Simulation summary

K₂Na₄Fe₂O₅ [P4₂/mnm, no. 136] was studied in HSE06, where its calculated minimum direct band gap equals 3.14 eV.

Within HSE06, NiCrO₃ [P1̄, no. 2] is found to have a calculated minimum direct band gap of 2.08 eV.